r2SCAN gives Lu2SbBi (R-3m) (remark: doubtful: it includes the strain energy of another functional's geometry) an energy of formation of -1.09 eV/atom. PET-OMat-S (machine-learned potential) predicts that orthorhombic Ti2CoAuP2 (Pmn21, No. 31) has an energy of formation of -0.70 eV/atom. SevenNet-0 (machine-learned potential) gives orthorhombic ordered Ge0.75Si0.25O2 (Imm2, No. 44) an energy of formation of -1.88 eV/atom. PBE gives monoclinic Co2Fe3 (C2/m, No. 12) an energy of formation of -0.02 eV/atom. PET-OMat-S (machine-learned potential) predicts that CoCu2Al2 (R3m) has an energy of formation of -0.01 eV/atom. WC predicts that Ga3AlPBi3 (Cm) has an energy of formation of -0.01 eV/atom. PBEsol gives hexagonal Hf3Co3Ge2Si (P-6, No. 174) an energy of formation of -0.76 eV/atom. SevenNet-0 (machine-learned potential) predicts that Al7PAs6 (R3m) has an energy of formation of -0.52 eV/atom. LDA predicts that orthorhombic CuSbF2Br2 (Pmn21, No. 31) (remark: doubtful: it includes the strain energy of another functional's geometry) has an energy of formation of -1.29 eV/atom. PBE+U gives orthorhombic Sr4CoTaO8 (Cmmm, No. 65) an energy of formation of -2.99 eV/atom. PBEsol predicts that orthorhombic TiWSi4 (Cmmm, No. 65) has an energy of formation of -0.50 eV/atom. PBEsol predicts that W2MoO9 (P4/mmm) has an energy of formation of -2.11 eV/atom. MACE-MPA-0 (machine-learned potential) predicts that tetragonal Pb2InTaO6 (I4/m, No. 87) has an energy of formation of -2.01 eV/atom. PBEsol predicts that tetragonal ZnGeTe2 (P4/mmm, No. 123) has an energy of formation of -0.13 eV/atom. r2SCAN gives orthorhombic PbSnCl6 (Pmma, No. 51) (remark: doubtful: it includes the strain energy of another functional's geometry) an energy of formation of -0.91 eV/atom. MACE-MPA-0 (machine-learned potential) gives Ag2In2TeSe3 (Fmm2) an energy of formation of -0.40 eV/atom.